DFT results

r²SCAN gives CaScAgSn (space group F-43m) an elastic constant (C11) of 89.8 GPa, an elastic constant (C12) of 47.2 GPa and an elastic constant (C44) of 37.8 GPa.

r²SCAN predicts that PdAu6In (space group Amm2) has an electrons per atom (filled shells, In 5p) of 2.4 and a band centre from the Fermi level (filled shells, In 5p) of -4.23 eV.

HSE06 predicts that tetragonal CuCdCr<sub>4</sub>O<sub>8</sub> (space group I-4m2, No. 119) has a calculated least direct gap of 2.29 eV.

r²SCAN predicts that tetragonal Pt<sub>7</sub>SnGe<sub>2</sub> (space group I4/mmm, No. 139) has a shear modulus of 58.2 GPa, a Young's modulus of 160 GPa, a Poisson ratio of 0.37, a density of 16.5 g/cm³, a hydrostatic bulk modulus of 208 GPa and a universal anisotropy index of 0.48.